r²SCAN+rVV10 gives Mg4MnTe5 [I-4] a maximum longitudinal piezoelectric strain coefficient of 4.15 pC/N, a maximum longitudinal piezoelectric stress coefficient of 0.15 C/m2, a maximum e31,f of 0.14 C/m2, a hydrostatic charge constant (dh) of 0.0 pC/N and a highest piezoelectric charge constant in shear of 7.2 pC/N.

DFT-r2SCAN gives Li2MnSiS4 [I-4] a maximum longitudinal piezoelectric strain coefficient of 4.3 pC/N, a maximum longitudinal piezoelectric stress coefficient of 0.21 C/m2, a maximum e31,f of 0.23 C/m2, a hydrostatic charge constant (dh) of 0.0 pC/N and a highest piezoelectric charge constant in shear of 11.1 pC/N.

r²SCAN+U predicts that SrNi2V2O8 [I41cd] has a maximum longitudinal piezoelectric strain coefficient of 5.4 pC/N, a maximum longitudinal piezoelectric stress coefficient of 0.76 C/m2, a maximum e31,f of 0.07 C/m2, a hydrostatic charge constant (dh) of 4.6 pC/N, a lowest eigenvalue of the piezoelectric strain tensor d_3jk (field along polar axis 3) of -0.39 pC/N and a highest piezoelectric charge constant in shear of 4.4 pC/N.